Calculated properties

In2PtTe5 in P6_3mc
functional: r2SCAN+rVV10
magnetic moment: 0.0 μB per atom

Al4SiC2 in P3m1
functional: r²SCAN
magnetic moment: 0.0 μB per atom

B3 MgTe
functional: r²SCAN
magnetic moment: 0.0 μB per atom

Ga5As4P in P63/mmc
functional: r2SCAN+rVV10
magnetic moment: 0.0 μB per atom

IrSr3O5 in P2_1
functional: r²SCAN
remark: the magnetic order is undecided
magnetic moment: 0.1 μB per atom

Ge2Te in Ama2
functional: r2SCAN+rVV10
magnetic moment: 0.0 μB per atom

AuCrTiMoO6 in P21/c
functional: r2SCAN+U
magnetic moment: 0.0 μB per atom

AuPtLaCaAs2 in Pmma
functional: r²SCAN
magnetic moment: 0.0 μB per atom

In2CoCuSe5 in Pm
functional: r2SCAN+rVV10
magnetic moment: 0.0 μB per atom

K8SrCaW4ReO24As in R3
functional: HSE06
magnetic moment: 0.0 μB per atom

WGa2N4 in Pmn2_1
functional: r²SCAN
magnetic moment: 0.0 μB per atom

ScRuMoO6 in C2
functional: r²SCAN
remark: the magnetic order is undecided
magnetic moment: 0.0 μB per atom